DFT results

ZrNi2Ga2 (P4/nmm) | r²SCAN | width of the photon-energy range with hyperbolic dispersion 0.00 eV | ⟨ε_2^inter⟩ (800–2500 nm) 39
CaScPd2 (P4/mmm) | r²SCAN | average partial charge on calcium by Bader partitioning 1.32 e | average partial charge on scandium by Bader partitioning 1.61 e | average partial charge on palladium by Bader partitioning -1.46 e
CaZn3O4 (Amm2) | r²SCAN | average Bader volume of Ca 11.0 Å3 | average Bader volume of Zn 11.1 Å3 | average Bader volume of O 13.9 Å3
C13H17ClN4O3 (P-1) | r²SCAN+rVV10 | nitrogen 2p occupation number per atom 3.0 | nitrogen 2p band centre (filled states only, valence band top at zero) -5.54 eV | chlorine 3p occupation number per atom 5.7 | chlorine 3p band centre (filled states only, valence band top at zero) -0.43 eV
Mn(SO4)2 (R3) | r²SCAN+U shifted to the HSE06 gap | refractive index in the long-wavelength limit 2.11 | high-frequency relative permittivity 4.45 | index of refraction n for 589 nm light 2.63 | static electronic birefringence 0.036 | optical birefringence at 589 nm 0.002 | direct absorption onset at α = 1 μm⁻¹ 2.09 eV
Zn7Ga (I4/mmm) | r²SCAN | width of the photon-energy range with hyperbolic dispersion 0.00 eV | ⟨ε_2^inter⟩ (800–2500 nm) 34
IrZn2 (P4/mmm) | r²SCAN | R at λ = 450 nm 40 % | R at λ = 550 nm 57 % | R at λ = 633 nm 65 % | R at λ = 650 nm 66 %
FePd4Zn (P4/mmm) | r²SCAN | Fe 3d PDOS at E_F (states/eV/Fe atom) 0.63 | Pd 4d PDOS at E_F (states/eV/Pd atom) 0.24 | Zn 3d PDOS at E_F (states/eV/Zn atom) 0.008
Nb9O21(PO4) (C2) | r²SCAN | 46 component of the elastic stiffness tensor in Voigt notation 0.0 GPa
Cs2KTlCl4 (P2/m) | r²SCAN+rVV10 shifted to the HSE06 gap | refractive index in the long-wavelength limit 1.69 | high-frequency relative permittivity 2.87 | index of refraction n for 589 nm light 1.72 | static electronic birefringence 0.007 | optical birefringence at 589 nm 0.008 | Abbe coefficient 32
CaNiCu (Imma) | r²SCAN | magnitude of C_Q(Ni) 12.8 MHz | max. NQR freq. (Ni) 6.45 MHz | V_zz at the Cu nucleus -5.45 ×10²¹ V/m² | EFG asymmetry parameter η at the Cu site 0.22 | magnitude of C_Q(Cu) 29.0 MHz | max. NQR freq. (Cu) 14.6 MHz
C20H15ClN2O (P-1) | r²SCAN+rVV10 | carbon 2p occupation number per atom 2.7 | carbon 2p band centre (filled states only, valence band top at zero) -4.93 eV | hydrogen 1s occupation number per atom 0.7 | hydrogen 1s band centre (filled states only, valence band top at zero) -5.93 eV | oxygen 2p occupation number per atom 4.6 | oxygen 2p band centre (filled states only, valence band top at zero) -3.05 eV
MgNb4VO12 (P1) | r²SCAN+U shifted to the HSE06 gap | refractive index in the long-wavelength limit 2.35 | high-frequency relative permittivity 5.53 | index of refraction n for 589 nm light 2.57 | static electronic birefringence 0.111 | optical birefringence at 589 nm 0.139 | direct absorption onset at α = 1 μm⁻¹ 1.76 eV
Ba2ZnAl4Ge3 (P-4m2) | r²SCAN | nearest-neighbour bond length d(Al–Ge) 2.65 Å | nearest-neighbour bond length d(Zn–Al) 2.65 Å | nearest-neighbour bond length d(Ba–Zn) 3.43 Å
Ba5WN5 (C2/m) | r²SCAN+rVV10 | V_zz at the W nucleus 3.72 ×10²¹ V/m² | EFG asymmetry parameter η at the W site 0.42
Fe2RhPd2Pt (Pmc21) | r²SCAN | average Bader volume of Fe 10.1 Å3 | average Bader volume of Rh 15.2 Å3 | average Bader volume of Pd 15.8 Å3 | average Bader volume of Pt 18.1 Å3
Pt2MnGa (P4/mmm) | r²SCAN | ε_1 at 633 nm 2.3 | ε_2 at 633 nm 16
La3SbP2 (Immm) | r²SCAN+rVV10 | R at λ = 450 nm 34 % | R at λ = 550 nm 32 % | R at λ = 633 nm 34 % | R at λ = 650 nm 35 %
Na2SrCeTe4 (P2/m) | r²SCAN+rVV10 | cerium 5d occupation number per atom 2.1 | cerium 4f occupation number per atom 1.1 | cerium 4f band centre (filled states only, valence band top at zero) -0.60 eV | tellurium 5s occupation number per atom 1.8 | tellurium 5s band centre (filled states only, valence band top at zero) -9.73 eV | tellurium 5p occupation number per atom 4.9
MnFeRh4Ga2 (P4/mmm) | r²SCAN | average volume per atom 14 Å3/atom
LaC2BrO6 (C2/c) | r²SCAN | r²SCAN energy gap without spin-orbit interaction 3.79 eV
Ba3Er2Cu2PtO10 (C2/m) | r²SCAN+U (remark: 4f levels left out) | energy above the hull (EAH) 0.0 meV per atom | density ρ 7.99 g/cm³ | net magnetic moment excluding 4f moments 0.00 μB per formula unit | heat of formation with spin-orbit effects included -2.516 eV atom⁻¹
BaSrSn3 (Cmcm) | r²SCAN | total DOS at the Fermi energy calculated with SOC 0.35 per eV per atom
Sr2Ni3CuSb4 (P-4m2) | r²SCAN | average Bader volume of Sr 18.6 Å3 | average Bader volume of Ni 16.4 Å3 | average Bader volume of Cu 16.0 Å3 | average Bader volume of Sb 26.9 Å3
spinel Ni2CoO4 (Fd-3m) | HSE | computed band gap E_g 0.0 eV
FePtTe4 (P2/m) | r²SCAN+rVV10 | Fe 3d PDOS at E_F (states/eV/Fe atom) 0.90 | Pt 5d PDOS at E_F (states/eV/Pt atom) 0.13 | Te 5s PDOS at E_F (states/eV/Te atom) 0.012 | Te 5p PDOS at E_F (states/eV/Te atom) 0.30
Er4Si2O7S3 (I41/amd) | r²SCAN | average partial charge on erbium by Bader partitioning 2.16 e | average partial charge on silicon by Bader partitioning 3.32 e | average partial charge on oxygen by Bader partitioning -1.61 e | average partial charge on sulfur by Bader partitioning -1.33 e
C8H12CdN6S4 (P21/c) | r²SCAN+rVV10 shifted to the HSE06 gap | direct absorption onset at α = 1 μm⁻¹ 4.93 eV | computed E_onset − E_g 0.07 eV | direct absorption onset at α = 10 μm⁻¹ 5.50 eV | direct absorption coefficient at 589 nm 0.00 per μm | maximum theoretical PV efficiency for a 0.5-micrometer-thick absorber (direct absorption only) 0.0 %
AsO2 (C2/c) | r²SCAN | nearest-neighbour bond length d(As–O) 1.81 Å
half-Heusler URhSb | r²SCAN | maximum sphere-projected spin moment 1.93 μ_B
Fe2NiInN (P4/mmm) | r²SCAN | G-modulus 84.9 GPa | elastic modulus (E) 218 GPa | Poisson coefficient 0.28 | density ρ 8.42 g/cm³ | bulk modulus 166 GPa | universal anisotropic index 0.06
CaZrGeO5 (C2/c) | r²SCAN | magnitude of C_Q(Zr) 57.3 MHz | max. NQR freq. (Zr) 16.6 MHz | V_zz at the Ge nucleus 2.67 ×10²¹ V/m² | EFG asymmetry parameter η at the Ge site 0.82 | magnitude of C_Q(Ge) 12.7 MHz | max. NQR freq. (Ge) 1.99 MHz